Simulation summary

Calculations on BaLa2Ga6 (space group P6/mmm, No. 191) with r2SCAN yield a magnitude of CQ(La) of 11.4 MHz, a highest pure quadrupole resonance frequency of lanthanum of 2.45 MHz, an EFG Vzz (Ga) of -1.16 ×10²¹ V/m², a η of the EFG at Ga of 0.91, a magnitude of CQ(Ga) of 4.79 MHz and a highest pure quadrupole resonance frequency of gallium of 2.70 MHz.

With r2SCAN, we obtain for MoMn4Al (space group F-43m, No. 216) a magnitude of CQ(Mn) of 20.9 MHz, a highest pure quadrupole resonance frequency of manganese of 6.00 MHz, an EFG Vzz (Al) of -0.33 ×10²¹ V/m², a η of the EFG at Al of 0.86, a magnitude of CQ(Al) of 1.17 MHz and a highest pure quadrupole resonance frequency of aluminum of 0.318 MHz.

Calculations on Ba2MgPt3Sb4 (space group P-4m2, No. 115) with r2SCAN+rVV10 yield a magnitude of CQ(Mg) of 2.37 MHz and a highest pure quadrupole resonance frequency of magnesium of 0.710 MHz.

Calculations on Sr2Pt4CuAl3 (space group P-4m2, No. 115) with r2SCAN yield a magnitude of CQ(Cu) of 2.49 MHz and a highest pure quadrupole resonance frequency of copper of 1.24 MHz.